Computed values

| Compound | System | Theory | Remark | Result |
|---|---|---|---|---|
| clean Cu(111) surface | tetrakis(tert-butoxo)hafnium adsorbed on a full inhibitor layer of 3-hexyne (bound by hexyne → C6H9* + ½ H2; 2.7 per nm²), 10 Pa gas pressure, 1.48 nm² cell | transition-state theory on optB88-vdW//r²SCAN+rVV10 | not checked against measurements; the inhibitors move aside, over an unknown barrier; with estimated vibrations | log10 of the equilibrium fractional coverage by the intact molecule, ignoring reactions (250 °C) -4.6 |
| methylated amorphous SiO2 with 2.8 Si-CH3/nm² and 1.4 OH/nm² (model of SiOCH) | bis(ethylcyclopentadienyl)ruthenium adsorbed on a full inhibitor layer of butyl(dimethylamino)dimethylsilane (bound by SiMe2(nBu)(NMe2) + H* → SiC6H15* + C2H7N; 0.7 per nm²), 10 Pa gas pressure, 1.45 nm² cell | transition-state theory on ωB97M-V//r²SCAN+rVV10 | not checked against measurements; one patch of a glass that a learned potential made; the slab may have a lower form; with estimated vibrations | log10 of the equilibrium fractional coverage by the intact molecule, ignoring reactions (250 °C) -7.5 |
| clean Ru(0001) surface | acetylacetone (enol) adsorbed, 10 Pa gas pressure, 1.01 nm² cell | transition-state theory on rev-vdW-DF2//r²SCAN+rVV10 | this method missed its lab check on desorption | log10 of the equilibrium fractional coverage by the intact molecule, ignoring reactions (250 °C) -0.1 |
| clean W(110) surface | (cyclopentadienyl)tris(dimethylamido)hafnium adsorbed on a full inhibitor layer of trichloro(propyl)silane (bound by Si(nPr)Cl3 → SiC3H7* + 3 Cl*; 1.3 per nm²), 10 Pa gas pressure, 1.48 nm² cell | transition-state theory on rev-vdW-DF2//r²SCAN+rVV10 | not checked against measurements; the inhibitors move aside, over an unknown barrier; with estimated vibrations | log10 of the equilibrium fractional coverage by the intact molecule, ignoring reactions (250 °C) -11.3 |
| pristine TiN(100) | tricarbonyl(2,3-dimethylbutadiene)ruthenium adsorbed on a full inhibitor layer of acetylacetone (enol) (bound by Hacac → C5H7O2* + ½ H2; 3.4 per nm²), 10 Pa gas pressure, 1.78 nm² cell | transition-state theory on optB88-vdW//r²SCAN+rVV10 | not checked against measurements; its electronic state is in doubt; with estimated vibrations | log10 of the equilibrium fractional coverage by the intact molecule, ignoring reactions (250 °C) -9.2 |
| a-InGaZnO4 with a surface OH coverage of 6.9 per nm² | tetrakis(dimethylamido)hafnium adsorbed on a full inhibitor layer of (dimethylamino)trimethylsilane (bound by SiMe3(NMe2) + H* → SiC3H9* + C2H7N; 3.4 per nm²), 10 Pa gas pressure, 1.16 nm² cell | transition-state theory on rev-vdW-DF2//r²SCAN+rVV10 | not checked against measurements; one patch of a glass that a learned potential made; the slab has a lower form; with estimated vibrations | log10 of the equilibrium fractional coverage by the intact molecule, ignoring reactions (250 °C) -10.7 |
| beta-Si3N4 (0001) with 6.0 OH and 6.0 NH groups per nm² | tricarbonyl(2,3-dimethylbutadiene)ruthenium adsorbed, 10 Pa gas pressure, 1.50 nm² cell | transition-state theory on HSE06-D3(BJ)//r²SCAN+rVV10 | not checked against measurements; the slab has a lower form | log10 of the equilibrium fractional coverage by the intact molecule, ignoring reactions (250 °C) -8.7 |
| amorphous Al2O3 with 7.2 OH per nm² | tetrakis(dimethylamido)hafnium adsorbed on a full inhibitor layer of butylphosphonic acid (bound by BuPO3H2 + OH* → PC4H10O3* + H2O; 5.4 per nm²), 1.11 nm² cell, gas at 10 Pa | transition-state theory on HSE06-D3(BJ)//r²SCAN+rVV10 | not checked against measurements; one patch of a glass that a learned potential made; the reference layer relaxed to a lower form; the slab has a lower form; with estimated vibrations | log10 of the equilibrium fractional coverage by the intact molecule, ignoring reactions (250 °C) -9.7 |
| a-HfO2 with a surface OH coverage of 6.7 per nm² | FC6H4NH2 adsorbed, 10 Pa gas pressure, 1.19 nm² cell | transition-state theory on optB88-vdW//r²SCAN+rVV10 | not checked against measurements; one patch of a glass that a learned potential made | log10 of the equilibrium fractional coverage by the intact molecule, ignoring reactions (250 °C) -1.5 |
| Si(100)-(2×1):Cl with one Cl per dimer atom | PH3 adsorbed, 10 Pa gas pressure, 1.18 nm² cell | transition-state theory on rev-vdW-DF2//r²SCAN+rVV10 | not checked against measurements | log10 of the equilibrium fractional coverage by the intact molecule, ignoring reactions (250 °C) -8.5 |
| clean Mo(110) surface | trimethylgallium adsorbed on a full inhibitor layer of aniline (bound by aniline → C6H6N* + ½ H2; 2.6 per nm²), 10 Pa gas pressure, 1.54 nm² cell | transition-state theory on optB88-vdW//r²SCAN+rVV10 | not checked against measurements; with estimated vibrations | log10 of the equilibrium fractional coverage by the intact molecule, ignoring reactions (250 °C) -5.6 |
| a-Ta2O5 with a surface OH coverage of 4.7 per nm² | tetrakis(dimethylamido)hafnium adsorbed on a full inhibitor layer of acetylacetone (enol) (bound by Hacac + OH* → C5H7O2* + H2O; 3.1 per nm²), less one molecule per cell,, 10 Pa gas pressure, 1.27 nm² cell | transition-state theory on rev-vdW-DF2//r²SCAN+rVV10 | not checked against measurements; one patch of a glass that a learned potential made; the slab has a lower form; with estimated vibrations | log10 of the equilibrium fractional coverage by the intact molecule, ignoring reactions (250 °C) -16.7 |
| a-TiO2 with a surface OH coverage of 4.1 per nm² | tricarbonyl(trimethylenemethane)ruthenium adsorbed on a full inhibitor layer of ethanol (bound by EtOH + OH* → C2H5O* + H2O; 4.1 per nm²), less one molecule per cell,, 10 Pa gas pressure, 1.46 nm² cell | transition-state theory on rev-vdW-DF2//r²SCAN+rVV10 | not checked against measurements; one patch of a glass that a learned potential made; with estimated vibrations | log10 of the equilibrium fractional coverage by the intact molecule, ignoring reactions (250 °C) -9.5 |
| hydroxylated (-111) surface of monoclinic ZrO2, with 4.5 bridging OH groups per nm² | Mo(C6H6)2 adsorbed, 10 Pa gas pressure, 1.33 nm² cell | transition-state theory on ωB97M-V//r²SCAN+rVV10 | not checked against measurements; a structure isn't fully relaxed | log10 of the equilibrium fractional coverage by the intact molecule, ignoring reactions (250 °C) -3.8 |
| Cu2O(100) with bridging OH at an areal density of 5.6/nm², standing in for copper's native oxide | bis(dimethylamino)dimethylsilane adsorbed, 10 Pa gas pressure, 1.43 nm² cell | transition-state theory on optB88-vdW//r²SCAN+rVV10 | not checked against measurements | log10 of the equilibrium fractional coverage by the intact molecule, ignoring reactions (250 °C) -5.3 |
| amorphous WO3 with 4.1 OH/nm² (model of the native oxide on W) | MoCl5 adsorbed on a full inhibitor layer of (dimethylamino)trimethylsilane (bound by SiMe3(NMe2) + H* → SiC3H9* + C2H7N; 2.7 per nm²), 10 Pa gas pressure, 1.46 nm² cell | transition-state theory on r²SCAN+rVV10 | not checked against measurements; one patch of a glass that a learned potential made; with estimated vibrations | log10 of the equilibrium fractional coverage by the intact molecule, ignoring reactions (400 °C) -9.9 |